DFT results

GaAlP2 in P-4m2, +1.2% biaxial strain in the (110) plane | PBEsol on HSE06 bands with spin–orbit coupling (remark: doubtful) | electron mobility μ⊥ (perpendicular to the strained plane, T = 300 K): 138.2 cm²/Vs
TiSi3C4 in P-4m2, +2% biaxial strain in the (001) plane | PBEsol on HSE06 bands with spin–orbit coupling (remark: doubtful) | electron mobility μ⊥ (perpendicular to the strained plane, T = 300 K): 652.0 cm²/Vs
AlHSiSr in P3m1, (0001) in-plane biaxial strain of -2.25% | PBEsol on HSE06 bands with spin–orbit coupling (remark: doubtful) | electron mobility μ⊥ (perpendicular to the strained plane, T = 300 K): 38.54 cm²/Vs